Compound, Symmetry, Case, Theory, Result
BeCdTe4Zn2, "P-42m, #111", -, r2SCAN meta-GGA, lowest optical-branch frequency at the BZ center (negative for an imaginary mode) 49.00 cm^-1
CdMgS3Sn, "P3m1, #156", biaxially strained by +0.5% in the (11-20) plane, PET-OMat-S (machine-learned potential), lowest optical-branch frequency at the BZ center (negative for an imaginary mode) 57.03 cm^-1
RbCdSbF6, P312, -, r2SCAN meta-GGA, lowest optical-branch frequency at the BZ center (negative for an imaginary mode) -112.6 cm^-1; one-third of the trace of the high-frequency dielectric tensor 2.297; zero-frequency electronic refractive index (directional average) 1.516; extraordinary minus ordinary refractive index -0.124
Mg3Hg2Se3Te2, Cm, -, r2SCAN meta-GGA, lowest optical-branch frequency at the BZ center (negative for an imaginary mode) 19.13 cm^-1
alpha′-Ag3In, Pm-3m, -, HSE06 hybrid DFT, lowest optical-branch frequency at the BZ center (negative for an imaginary mode) 91.11 cm^-1
Be2GeP4Si, "I-4, #82", -, DFT (PBEsol), lowest optical-branch frequency at the BZ center (negative for an imaginary mode) 153.1 cm^-1
AgCu2Ir, "P4/mmm, #123", at 10 GPa, DFT (PBEsol), lowest optical-branch frequency at the BZ center (negative for an imaginary mode) 102.4 cm^-1
CdZn3Hg2S5Se, Cm, +3.6% biaxial strain in the (001) plane, r2SCAN meta-GGA, lowest optical-branch frequency at the BZ center (negative for an imaginary mode) 13.93 cm^-1